DFT results

According to GGA-PBEsol, MgPb3Sn2Te6 (P3m1) (remark: doubtful) has a mean electron effective mass of 0.17 m_e.